Computed values

solid Rh(C16H27)(C2H4)2 (C16H27 has SMILES Cc1c(C(C)C)c(C(C)C)[c-](C)c1C(C)C), molecular crystal, SG P21/c, 4 f.u./primitive cell | rev-vdW-DF2 | mean r(Rh–C): 2.194 Å | shortest intermolecular H···H distance: 2.21 Å | nearest C–H distance between neighboring molecules: 2.89 Å | shortest intermolecular C···C distance: 3.66 Å